DFT results

AgMg2B3 in P-3m1 by DFT-r2SCAN → shear modulus μ 82 GPa, elastic modulus (E) 200 GPa
Au3AsS3 in P-3m1 by r2SCAN+rVV10 → shear modulus μ 3 GPa, elastic modulus (E) 10 GPa
Sc3Ru4In in Im-3m by DFT-r2SCAN → shear modulus μ 68 GPa, elastic modulus (E) 178 GPa
Al4Cu3Si4 in Ibam by DFT-r2SCAN → shear modulus μ 44 GPa, elastic modulus (E) 116 GPa
Nb2LiRbSe4 in P-3m1 by r2SCAN+rVV10 → shear modulus μ 47 GPa, elastic modulus (E) 114 GPa
GaTi2Ge3 in C2 by DFT-r2SCAN → shear modulus μ 82 GPa, elastic modulus (E) 199 GPa
PdBa4As2 in Cc by r2SCAN+rVV10 → shear modulus μ 18 GPa, elastic modulus (E) 45 GPa
BiSr2O4 in Pbam by DFT-r2SCAN → shear modulus μ 48 GPa, elastic modulus (E) 124 GPa